Cd5OS4 (space group I-4m2) by HSE06 → computed minimum vertical gap between the valence and conduction bands 1.74 eV
ArF$_{6}$Fe$_{2}$ (space group Fd-3m) by r²SCAN+rVV10 → ΔH$_{f}$ -2.3 eV atom⁻¹
sulvanite Cu$_{3}$S$_{4}$V by r2SCAN → density ρ 3.95 g/cm³, energy above the convex hull of competing phases -124 meV/atom, crystal binding energy relative to isolated atoms 4.24 eV atom⁻¹ [measured: density = 3.86 g/cm³ (sulvanite)]
Ti8Sn (space group Cmcm) by PBE → total magnetic moment per atom 0.0 μ_B/atom